DFT results

formula	space group	theory	remark	energy of mixing from Pd2Ag7 and Pt2Ag7 in the P-62m structure [meV/atom]
PdPtAg7	P-6	vdW-DF3-opt1	doubtful: it includes the strain energy of another functional's geometry	-0.477